Calculated properties

hydroxylated monoclinic HfO2 (001) with a bridging OH density of 7.6 nm⁻², reaction O-H* + O-AlMe(OiPr)* → (O)2Al(OiPr)* + CH4 (later ligand exchange; following O-H* + AlMe2(OiPr) → O-AlMe(OiPr)* + CH4; the grafted Al is bonded to two O and one OH of the surface), calculated in a cell of 1.06 square nanometers
functional: r2SCAN+rVV10
E_HOMO (slab, vs. vacuum, after reaction, any gas product removed): -6.59 eV
slab LUMO energy relative to vacuum after the reaction step (any gaseous product removed): -1.83 eV
μ_after − μ_before for the surface in this step (per cell, outward component, without any gaseous product): 0.22 e Å

WO3 with an amorphous structure, reaction W-O + H2 → W-H + H-O of one molecule with one W-O bond, at one 1.7 Å bond picked for a low product, with the attacked W bonded to 4 O, and the leaving O to 1 W
functional: PBE0-D3(BJ) on r2SCAN+rVV10 geometries
remark: not checked against measurements; a learned potential made the glass; its cells are open ones, with large voids; the search is unsure in glasses with a metal
reactant complex energy with respect to the isolated molecule and the empty glass: -0.12 eV

TaCl5 + Ga(CH3)3 → Ta(CH3)Cl4 + Ga(CH3)2Cl ligand-exchange transition state in the gas phase, reaction step 1 of 2 on the singlet potential energy surface
functional: ωB97X-D3(BJ)
distance between the Ga and Cl atoms that become bonded in the reaction: 2.83 Å
Mayer bond order of the new Ga–Cl bond made by the reaction: 0.11

AlNi (No. 221), atomic N adsorbate on the (110)-oriented surface, vicinal (5 4 -1), unreconstructed, [1-11] step direction, terrace width 10.5 Å, N in the middle of the terrace (2 Ni + 2 Al of the terrace), 9.9 Å of step per N
functional: PBEsol
remark: converged only to about 0.04 eV
change in work function (Φ − Φ_clean): -0.04 eV

wurtzite AlN:O with 6.25% anion-site substitution and 2.08% of cation sites vacant for charge compensation, (0001) film at -1% biaxial strain, Al47N45O3 cell, uniform polarization reversal through the layered hexagonal structure
functional: PBEsol
Psp (half the switching charge along c): 134.5 μC/cm2

rearrangement of Hf(NH)Cl4* into Hf(HCl)NCl3* on the Hf/N termination of HfN(100)
functional: optB88-vdW//rev-vdW-DF2
remark: the same calculation in rev-vdW-DF2 missed its lab check; a lower path, on which other bonds change too, may exist; only an estimate, as no saddle converged
intrinsic activation energy of the surface step, from the adsorbed reactant: 3.67 eV

Cl-terminated Si(100)-(2×1) (one Cl per dimer atom), etch step Cl(g) → Cl (on the site's own Si), with the surface's Ge-Si parted (the first reaction of Cl• near the Si-Si back bond of (*Ge)(*Si)SiCl2; once the site has reacted with 1 Cl2; Ge in place of one of the site's Si neighbours), computational cell spanning 1.18 nm² in the surface plane
functional: r2SCAN+rVV10
remark: this method missed its lab check on barriers; another bond may react more easily; includes the strain of a crowded layer; semilocal DFT tends to lower or remove radicals' barriers; without the halogen atom's spin-orbit coupling
TS energy relative to isolated reactants: -0.34 eV

NbC (No. 225), Sc diffusing by the vacancy mechanism, substituting for Nb, as a complex with a vacant Nb site
functional: RPBE on r2SCAN geometries
remark: the same calculation in r2SCAN missed its lab check; the ideal crystal is unstable in this method
extrinsic diffusion activation energy (fixed vacancy concentration): 4.99 eV

interstitial Co in OH-containing a-SiO2 at one OH group per six Si, charge state +2, EF at midgap, averaged over the lowest-energy site of each cell
functional: DD-PBE0 on r2SCAN geometries
remark: not checked against measurements; the glass is a bond-switching model
solution energy relative to a free Co atom: -2.81 eV

a Si vacancy with added 3 H near the interface of SiO2 on Si(001) (model 2), 2.7 Å into the Si from interface 1
functional: r2SCAN
remark: one site in one model; includes a wider rearrangement of the stack; not checked against measurements
energy required to remove 3 H as free atoms, with the charge staying at +1: 9.01 eV
energy required to remove 3 H as free atoms, with the charge staying at 0: 8.91 eV
energy required to remove 3 H as free atoms, with the charge staying at -1: 8.39 eV
Eb relative to 3 isolated H atoms (Eb > 0 if bound), EF at the valence band maximum of Si: 8.96 eV
Eb(3 H), free-atom reference, positive if bound, EF = E_VBM + Eg/2 of Si: 8.89 eV
energy gained on binding 3 isolated hydrogen atoms, Fermi level at the CBM of Si: 8.51 eV

reconstructed amorphous Al2O3 with OH, plus 3.6 HCl per nm², recoil ejection of Cl from the surface, kick along the outward normal to the Cl atom, which has no covalent bonds to the surface and is outermost, 1.11 nm² cell at 0 K, one trajectory after a recoil of 6.957 eV
functional: r2SCAN molecular dynamics
remark: a learned potential made the glass
ΔE_pot(t = 68.68 fs): 3.49 eV
ΔE_pot(t = 82.18 fs): 3.88 eV
ΔE_pot(t = 95.68 fs): 4.16 eV

layered hexagonal phase of GaN with an indium cation fraction of 16.7%, constrained to stay flat, in-plane lattice fixed to that of wurtzite (0001) at +1% biaxial strain, one Ga40In8N48 special quasirandom structure
functional: r2SCAN+rVV10
cell volume normalized per cation site: 23.40 Å³
lattice parameter ratio c/a: 1.547
average in-plane stress (positive = tensile, negative = compressive): -12.4 GPa